crystal; symmetry; case; theory; average Li–As bond length (4 bonds of the defect Li, 64-site supercell, single k-point) [angstrom]
zinc-blende GaAs; F-43m; Zn on Ga's site next to interstitial Li, charge 0, C2v symmetry; RPBE at r²SCAN's lattice; 2.501